Within r2SCAN on HSE06 geometries, a Sc–P defect pair (ScSi–PSi) in 4H-SiC (4H polytype, charge +1, spin 1/2, on the quasi-cubic site of Si and the quasi-cubic site of Si, about C1 symmetry, nucleus: C with 4 Si at 1.88 to 1.90 Å, 2.8 Å from the atom with the most spin) (remark: in a test radical the isotropic part was over 25% off the all-electron value) is found to have an isotropic ¹³C hyperfine coupling constant of 14.5 MHz and a dipolar part of the ¹³C hyperfine interaction, (A∥ − A_iso)/2 of 8.59 MHz.